[r2SCAN on HSE06 geometries] baddeleyite-type HfO2, Hf-site Ag (AgHf), charge +2, spin 1/2, about C1 symmetry, nucleus: O with 1 Ag at 2.02 Å and 2 Hf at 2.16 to 2.22 Å, 2.63 Å from the atom with the most spin (remark: in a test radical the isotropic part was over 25% off the all-electron value): ¹⁷O isotropic hyperfine coupling constant = -9.63 MHz, anisotropic ¹⁷O hyperfine coupling constant b (A∥ = a + 2b) = -8.64 MHz